Calculated properties

DFT-r2SCAN gives diffusion of the pair of substitutional Mn and a vacancy on Ni sites along the Σ5 (310)[001] symmetric tilt grain boundary in CsCl-type NiAl (remark: not checked against measurements) a segregation energy relative to the same defect in bulk NiAl (negative = favourable) of -1.15 eV.